Calculated properties

1. trigonal SrAgCu2Sb2(10-10) (P-3m1, trigonal), 7.6 Å thick layer: HISS calculated Eg 0.00 eV